Simulation summary

Ca3Zn2Ge4 (C2/m) by r²SCAN → interband part of Im ε(ω) at a photon energy of 0.5 eV 12, interband part of Im ε(ω) at a photon energy of 0.75 eV 9.8, interband part of Im ε(ω) at a photon energy of 1 eV 9.6, interband part of Im ε(ω) at a photon energy of 1.25 eV 13, interband part of Im ε(ω) at a photon energy of 1.5 eV 14, interband part of Im ε(ω) at a photon energy of 2 eV 19
Au6Ga2Sb (C2/m) by r²SCAN → interband part of Im ε(ω) at a photon energy of 0.5 eV 103, interband part of Im ε(ω) at a photon energy of 0.75 eV 85, interband part of Im ε(ω) at a photon energy of 1 eV 67, interband part of Im ε(ω) at a photon energy of 1.25 eV 54, interband part of Im ε(ω) at a photon energy of 1.5 eV 44, interband part of Im ε(ω) at a photon energy of 2 eV 21
Ni21Sb2P6 (Fm-3m) by r²SCAN → interband part of Im ε(ω) at a photon energy of 0.5 eV 95, interband part of Im ε(ω) at a photon energy of 0.75 eV 55, interband part of Im ε(ω) at a photon energy of 1 eV 49, interband part of Im ε(ω) at a photon energy of 1.25 eV 29, interband part of Im ε(ω) at a photon energy of 1.5 eV 22, interband part of Im ε(ω) at a photon energy of 2 eV 17
Ag5Au3 (Cmmm) by r²SCAN → interband part of Im ε(ω) at a photon energy of 0.5 eV 62, interband part of Im ε(ω) at a photon energy of 0.75 eV 19, interband part of Im ε(ω) at a photon energy of 1 eV 13, interband part of Im ε(ω) at a photon energy of 1.25 eV 5.9, interband part of Im ε(ω) at a photon energy of 1.5 eV 3.1, interband part of Im ε(ω) at a photon energy of 2 eV 1.3
SrSc4Cu5 (P4/mmm) by r²SCAN → interband part of Im ε(ω) at a photon energy of 0.5 eV 117, interband part of Im ε(ω) at a photon energy of 0.75 eV 34, interband part of Im ε(ω) at a photon energy of 1 eV 15, interband part of Im ε(ω) at a photon energy of 1.25 eV 8.6, interband part of Im ε(ω) at a photon energy of 1.5 eV 6.8, interband part of Im ε(ω) at a photon energy of 2 eV 7.9
DyZn2 (Imma) by r²SCAN → interband part of Im ε(ω) at a photon energy of 3 eV 8.2, interband part of Im ε(ω) at a photon energy of 5 eV 8.7
SrPd3Al5 (Cmcm) by r²SCAN → interband part of Im ε(ω) at a photon energy of 3 eV 9.9, interband part of Im ε(ω) at a photon energy of 5 eV 4.7
BaRh2Zn3 (Cmcm) by r²SCAN → interband part of Im ε(ω) at a photon energy of 3 eV 7.5, interband part of Im ε(ω) at a photon energy of 5 eV 4.9
PdSn4As2 (C2/m) by r2SCAN+rVV10 → interband part of Im ε(ω) at a photon energy of 0.5 eV 24, interband part of Im ε(ω) at a photon energy of 0.75 eV 20, interband part of Im ε(ω) at a photon energy of 1 eV 17, interband part of Im ε(ω) at a photon energy of 1.25 eV 17, interband part of Im ε(ω) at a photon energy of 1.5 eV 21, interband part of Im ε(ω) at a photon energy of 2 eV 23
Y2Ni2Sn (P4/mbm) by r²SCAN → interband part of Im ε(ω) at a photon energy of 3 eV 13, interband part of Im ε(ω) at a photon energy of 5 eV 6.6
La2NiPdSi4 (Amm2) by r²SCAN → interband part of Im ε(ω) at a photon energy of 3 eV 12, interband part of Im ε(ω) at a photon energy of 5 eV 8.8
MgPd8Sb2 (Immm) by r²SCAN → interband part of Im ε(ω) at a photon energy of 3 eV 8.7, interband part of Im ε(ω) at a photon energy of 5 eV 5.8
Pd3Au2Zn (Cmmm) by r²SCAN → interband part of Im ε(ω) at a photon energy of 0.5 eV 19, interband part of Im ε(ω) at a photon energy of 0.75 eV 25, interband part of Im ε(ω) at a photon energy of 1 eV 33, interband part of Im ε(ω) at a photon energy of 1.25 eV 36, interband part of Im ε(ω) at a photon energy of 1.5 eV 29, interband part of Im ε(ω) at a photon energy of 2 eV 17
Ba4Ga5 (P63/mmc) by r²SCAN → interband part of Im ε(ω) at a photon energy of 3 eV 14, interband part of Im ε(ω) at a photon energy of 5 eV 4.6
La3Rh2Cu4 (C2/m) by r²SCAN → interband part of Im ε(ω) at a photon energy of 3 eV 14, interband part of Im ε(ω) at a photon energy of 5 eV 5.8
LaPd5Al2 (Immm) by r²SCAN → interband part of Im ε(ω) at a photon energy of 3 eV 11, interband part of Im ε(ω) at a photon energy of 5 eV 5.2